the intermediate in the aqueous cleavage of the Ge-Si bond of GeF3-SiH3 (a cluster model of SiGe) by water (3 further explicit waters, in pure water, associative path; at this point: adduct) was studied in ωB97M-V/SMD//B3LYP-D4, where its Wiberg bond order (WBO) of the germanium–silicon bond to the leaving group equals 0.91, its central Ge atomic charge (IAO) equals 1.45 e, its partial charge on the leaving silicon from intrinsic atomic orbital analysis equals 0.45 e and its Ge-O Wiberg bond order (new bond) equals 0.37.
Within ωB97M-V/SMD//B3LYP-D4, intermediate IM2 in the Ge-Si bond-breaking reaction of OH⁻(aq) with the SiGe model cluster Ge(SiH<sub>3</sub>)<sub>2</sub>F-SiH<sub>3</sub> (3 further explicit waters, etchant at 1 mol/L, associative path; at this point: with the bond broken and a new group on the center) is found to have a Wiberg bond order (WBO) of the germanium–silicon bond to the leaving group of 0.14, a central Ge atomic charge (IAO) of 0.84 e, a partial charge on the leaving silicon from intrinsic atomic orbital analysis of -0.27 e and a Ge-O Wiberg bond order (new bond) of 0.78.
the second transition state in the aqueous cleavage of the Ge-Si bond of Ge(OH)3-SiH3 (a cluster model of SiGe) by HF (3 further explicit waters, etchant at 1 mol/L, associative path; at this point: Ge-Si breaks) was studied in ωB97M-V/SMD//B3LYP-D4, where its Wiberg bond order (WBO) of the germanium–silicon bond to the leaving group equals 0.08, its central Ge atomic charge (IAO) equals 1.83 e and its partial charge on the leaving silicon from intrinsic atomic orbital analysis equals -0.24 e.
Within ωB97M-V/SMD//B3LYP-D4, the second transition state in the aqueous oxidation of the Ge-Si bond of GeH2(SiH3)-SiH3 (a cluster model of SiGe) by HO2⁻ (1 further explicit water, etchant at 1 mol/L, multistep oxidation; at this point: Ge-O forms, Ge-Si breaks and O-O breaks) is found to have a Wiberg bond order (WBO) of the germanium–silicon bond to the leaving group of 0.56, a central Ge atomic charge (IAO) of -0.08 e, a partial charge on the leaving silicon from intrinsic atomic orbital analysis of 0.77 e and a Wiberg index of the developing Ge···O bond of 0.15.